DFT results

[HSE06] Rh3Ni3Cu (#8), on the lattice of Co3Ni3Cu: density of states within about 0.2 eV of the Fermi energy = 0.805 states/eV per atom
[r²SCAN+SOC] CeAu2Si2 (#139): density of states within about 0.2 eV of the Fermi energy = 0.955 states/eV per atom, largest local magnetic moment (spin contribution) = 0.866 μB, magnitude of the largest atomic orbital magnetic moment = 0.285 μB; vs measured: ordered moment 1.29 μB (for Ce, neutron diffraction)